When t-phase (P42/nmc) ZrO2 with Gd and Sc dopants on 6.25% and 6.25% of the cation sites and compensating vacancies on 3.12% of the O sublattice (zero pressure, one Zr28Gd2Sc2O62 SQS) is calculated with r2SCAN (remark: the same calculation in r2SCAN+rVV10 missed its lab check; a more distorted form of the stress-free polar phase is lower; the tetragonal cell has distorted in this method), the energy relative to the polar Pca21 phase is -14.7 meV per formula unit. When O-deficient, Ga-doped monoclinic ZrO2 (P21/c), 6.25% of cation sites holding Ga and 1.56% of O sites empty for charge neutrality (zero pressure, one Zr30Ga2O63 SQS) is calculated with HSE06 on r²SCAN+rVV10 geometries (remark: not checked against measurements), the energy relative to the polar Pca21 phase is -58.5 meV per formula unit. When t-phase ZrO2 (P42/nmc) doped with 3.12% Ga (cation-site basis) and 1.56% F (anion-site basis) (zero pressure, one Zr31GaO63F SQS) is calculated with PBEsol (remark: the same calculation in r2SCAN+rVV10 missed its lab check), the energy relative to the polar Pca21 phase is 16.6 meV per formula unit. We ran r²SCAN+rVV10 on HfO2:Al,Si (P21/c monoclinic), Al on 6.25% and Si on 3.12% of cation sites, compensating vacancies on 1.56% of O sites (zero pressure, one Hf29Al2SiO63 SQS) (remark: not checked against measurements) and found that its energy relative to the polar Pca21 phase is -32.9 meV per formula unit. We ran HSE06 on r²SCAN+rVV10 geometries on Y/Sc co-doped o-HfO2 (nonpolar Pbcn, 3.12 cation% Y, 3.12 cation% Sc, 1.56% of O sites vacant for charge compensation) (zero pressure, one Hf30YScO63 SQS) (remark: not checked against measurements) and found that its energy relative to the polar Pca21 phase is 22.0 meV per formula unit. When nitrogen-doped t-HfO2 (P42/nmc), anion-site dopant fraction 3.12%, compensating oxygen-vacancy fraction 1.56% of O sites (σ = 0, Hf32O61N2 supercell) is calculated with PBEsol (remark: the same calculation in r2SCAN+rVV10 missed its lab check; the tetragonal cell is distorted, and is tetragonal only on average), the energy relative to the polar Pca21 phase is 54.4 meV per formula unit. When antipolar orthorhombic HfO2 (Pbca) with 6.25 cat.% Y, 6.25 cat.% Sc and charge-compensating oxygen vacancies (3.12% of O sites) (zero pressure, one Hf28Y2Sc2O62 SQS) is calculated with HSE06 on r²SCAN+rVV10 geometries (remark: not checked against measurements), the energy relative to the polar Pca21 phase is -5.6 meV per formula unit. We ran PBEsol on Dy-doped orthorhombic Pbcn HfO2 with 6.25% of cation sites doped and charge-compensating O vacancies on 1.56% of O sites (zero pressure, one Hf30Dy2O63 SQS) (remark: not checked against measurements) and found that its energy relative to the polar Pca21 phase is 85.3 meV per formula unit. We ran LDA on t-phase Hf0.5Zr0.5O2 (space group P42/nmc) with 12.5 cation% In and 12.5 cation% Ta (zero pressure, one Hf12Zr12In4Ta4O64 SQS) (remark: the same calculation in r2SCAN+rVV10 missed its lab check) and found that its energy relative to the polar Pca21 phase is 37.9 meV per formula unit. When Er-doped tetragonal (P42/nmc) HfO2 with Er on 12.5% of cation sites and compensating vacancies on 3.12% of O sites (zero pressure, one Hf28Er4O62 SQS) is calculated with PBEsol (remark: the same calculation in r2SCAN+rVV10 missed its lab check; the tetragonal cell is distorted, and is tetragonal only on average), the energy relative to the polar Pca21 phase is -6.3 meV per formula unit. When m-phase HfO2 (P21/c) containing lutetium at 3.12% and tantalum at 3.12% of all cations (zero pressure, one Hf30LuTaO64 SQS) is calculated with r²SCAN+rVV10 (remark: not checked against measurements), the energy relative to the polar Pca21 phase is -42.4 meV per formula unit. We ran r²SCAN+rVV10 on t-phase (P42/nmc) ZrO2 with La and Al dopants on 6.25% and 6.25% of the cation sites and compensating vacancies on 3.12% of the O sublattice (zero pressure, one Zr28La2Al2O62 SQS) (remark: this method missed its lab check; the polar phase is strongly distorted; the tetragonal cell is distorted, and is tetragonal only on average) and found that its energy relative to the polar Pca21 phase is -57.0 meV per formula unit. When Sc-doped tetragonal (P42/nmc) Hf0.5Zr0.5O2 with Sc on 18.8% of cation sites and compensating vacancies on 4.69% of O sites (zero pressure, one Hf13Zr13Sc6O61 SQS) is calculated with r2SCAN (remark: the same calculation in r2SCAN+rVV10 missed its lab check; the polar phase is strongly distorted; a more distorted form of the stress-free polar phase is lower; the tetragonal cell is distorted, and is tetragonal only on average; nearer to cubic than to tetragonal), the energy relative to the polar Pca21 phase is -28.1 meV per formula unit. When Pbca-phase ZrO2:Mo (Mo on 6.25% of cation sites) with compensating cation vacancies on 3.12% of cation sites (zero pressure, one Zr29Mo2O64 SQS) is calculated with LDA (remark: not checked against measurements), the energy relative to the polar Pca21 phase is -7.6 meV per formula unit. We ran r²SCAN+rVV10 on t-phase ZrO2 (space group P42/nmc) with 12.5 cation% Sc and 12.5 cation% Nb (zero pressure, one Zr24Sc4Nb4O64 SQS) (remark: this method missed its lab check) and found that its energy relative to the polar Pca21 phase is 24.1 meV per formula unit. We ran r2SCAN on antipolar orthorhombic (Pbca) Hf0.5Zr0.5O2 with Yb on 6.25% of the cation sites and compensating vacancies on 1.56% of the O sites (stress-free, one quasi-random Hf15Zr15Yb2O63 cell) (remark: not checked against measurements) and found that its energy relative to the polar Pca21 phase is -10.0 meV per formula unit. When non-polar orthorhombic (Pbcn) HfO2 with Sc on 12.5% of the cation sites and compensating vacancies on 3.12% of the O sites (stress-free, one quasi-random Hf28Sc4O62 cell) is calculated with HSE06 on r²SCAN+rVV10 geometries (remark: not checked against measurements), the energy relative to the polar Pca21 phase is 26.0 meV per formula unit. When the antipolar Pbca phase of Hf0.5Zr0.5O2 with 6.25% Ge substitution on the cation sublattice (zero pressure, one Hf15Zr15Ge2O64 SQS) is calculated with r²SCAN+rVV10 (remark: not checked against measurements), the energy relative to the polar Pca21 phase is 8.2 meV per formula unit. We ran LDA on t-phase HfO2 (space group P42/nmc) with 3.12 cation% La and 3.12 cation% Ta (zero pressure, one Hf30LaTaO64 SQS) (remark: the same calculation in r2SCAN+rVV10 missed its lab check; the tetragonal cell is distorted, and is tetragonal only on average) and found that its energy relative to the polar Pca21 phase is 57.3 meV per formula unit. When t-phase (P42/nmc) ZrO2 with La and Y dopants on 3.12% and 3.12% of the cation sites and compensating vacancies on 1.56% of the O sublattice (zero pressure, one Zr30LaYO63 SQS) is calculated with r2SCAN (remark: the same calculation in r2SCAN+rVV10 missed its lab check), the energy relative to the polar Pca21 phase is 6.8 meV per formula unit. We ran PBEsol on antipolar orthorhombic (Pbca) HfO2 with Zr on 50% of the cation sites, with the dopants filling adjacent cation planes in turn, normal to the polar phase's a axis (σ = 0, Hf16Zr16O64 supercell) (remark: not checked against measurements) and found that its energy relative to the polar Pca21 phase is -14.1 meV per formula unit. We ran LDA on non-polar orthorhombic (Pbcn) HfO2 (stress-free) (remark: not checked against measurements) and found that its energy relative to the polar Pca21 phase is 123.0 meV per formula unit. When Sb-doped tetragonal (P42/nmc) ZrO2 with Sb on 18.8% of cation sites and compensating vacancies on 4.69% of O sites (zero pressure, one Zr26Sb6O61 SQS) is calculated with r²SCAN+rVV10 (remark: this method missed its lab check; the tetragonal cell is distorted, and is tetragonal only on average), the energy relative to the polar Pca21 phase is -31.9 meV per formula unit. We ran PBEsol on ZrO2:La,Y (P21/c monoclinic), La on 6.25% and Y on 6.25% of cation sites, compensating vacancies on 3.12% of O sites (zero pressure, one Zr28La2Y2O62 SQS) (remark: not checked against measurements; the polar phase is strongly distorted) and found that its energy relative to the polar Pca21 phase is -17.3 meV per formula unit. When t-phase (P42/nmc) ZrO2 with Al and Si dopants on 12.5% and 6.25% of the cation sites and compensating vacancies on 3.12% of the O sublattice (zero pressure, one Zr26Al4Si2O62 SQS) is calculated with r²SCAN+rVV10 (remark: this method missed its lab check; the polar phase is strongly distorted), the energy relative to the polar Pca21 phase is -128.3 meV per formula unit. We ran r2SCAN on indium and tantalum co-doped o-Hf0.5Zr0.5O2 (Pbcn), dopant contents 3.12% In and 3.12% Ta of cation sites (zero pressure, one Hf15Zr15InTaO64 SQS) (remark: not checked against measurements) and found that its energy relative to the polar Pca21 phase is 33.6 meV per formula unit. When Y-doped orthorhombic Pbcn HfO2 with 6.25% of cation sites doped and charge-compensating O vacancies on 1.56% of O sites (zero pressure, one Hf30Y2O63 SQS) is calculated with PBEsol (remark: not checked against measurements), the energy relative to the polar Pca21 phase is 85.2 meV per formula unit. We ran HSE06 on r²SCAN+rVV10 geometries on antipolar orthorhombic (Pbca) Hf0.5Zr0.5O2 with Al on 6.25% of the cation sites, Si on 3.12% of the cation sites and compensating vacancies on 1.56% of the O sites (stress-free, one quasi-random Zr15Hf14Al2SiO63 cell) (remark: not checked against measurements; the polar phase is strongly distorted) and found that its energy relative to the polar Pca21 phase is 17.4 meV per formula unit. When t-phase Hf0.5Zr0.5O2 (space group P42/nmc) with 3.12 cation% Lu and 3.12 cation% Ta (zero pressure, one Hf15Zr15LuTaO64 SQS) is calculated with LDA (remark: the same calculation in r2SCAN+rVV10 missed its lab check), the energy relative to the polar Pca21 phase is 38.0 meV per formula unit. We ran PBEsol on t-phase (P42/nmc) Hf0.5Zr0.5O2 with Al and Y dopants on 6.25% and 6.25% of the cation sites and compensating vacancies on 3.12% of the O sublattice (zero pressure, one Hf14Zr14Al2Y2O62 SQS) (remark: the same calculation in r2SCAN+rVV10 missed its lab check; the tetragonal cell is distorted, and is tetragonal only on average) and found that its energy relative to the polar Pca21 phase is -50.1 meV per formula unit. We ran r²SCAN+rVV10 on ZrO2 in the monoclinic P21/c phase, Ga substituting on 12.5% of cation sites and F on 6.25% of anion sites (zero pressure, one Zr28Ga4O60F4 SQS) (remark: not checked against measurements) and found that its energy relative to the polar Pca21 phase is -25.4 meV per formula unit. We ran PBEsol on t-phase (P42/nmc) ZrO2 with Y and Gd dopants on 6.25% and 6.25% of the cation sites and compensating vacancies on 3.12% of the O sublattice (zero pressure, one Zr28Y2Gd2O62 SQS) (remark: the same calculation in r2SCAN+rVV10 missed its lab check; a more distorted form of the stress-free polar phase is lower) and found that its energy relative to the polar Pca21 phase is -51.2 meV per formula unit.